Calculated properties

[r2SCAN meta-GGA] monoclinic KClO₃: distance to the next valence band = 0.00 eV
[r2SCAN+rVV10] C₇H₉ClO₃ (space group P2₁): distance to the next valence band = 0.00 eV
[r2SCAN+rVV10] ordered Sr₀.₅Ca₀.₅Te (space group R-3m): distance to the next valence band = 0.00 eV
[r2SCAN meta-GGA] KCaAlF₆ (space group Imma): distance to the next valence band = 0.00 eV
[r2SCAN+rVV10] C₁₆H₂₆Co₂O₄P₂ (space group P-1): distance to the next valence band = 0.39 eV
[r2SCAN meta-GGA] K₂TlScF₆ (space group R-3): distance to the next valence band = 1.55 eV
[r2SCAN meta-GGA] NaHSeO₄ (space group P2₁/c): distance to the next valence band = 0.00 eV
[r2SCAN meta-GGA] SrCd₃Ti₄O₁₂ (space group Im-3): distance to the next valence band = 0.00 eV